We ran PET-OMAD-S (machine-learned potential) on the (11-20) surface of Sc3InN4 (R-3m) (8.1 Å film) and found that its specific surface energy is 2.54 J/m^2.
When hcp Sr (10-10) (P63/mmc) (film thickness 3.6 Å) is calculated with r²SCAN+D4 (remark: doubtful: it includes the strain energy of another functional's geometry), the specific surface energy is 0.42 J/m^2.
We ran r²SCAN on the (010) surface of TaNbP2 (Imm2) (5.0 Å film) and found that its specific surface energy is 2.88 J/m^2.
We ran PBE+D3(BJ) on InAgGe2O6 (11-20) (R-3) (film thickness 10.4 Å) (remark: doubtful: it includes the strain energy of another functional's geometry) and found that its specific surface energy is 0.64 J/m^2.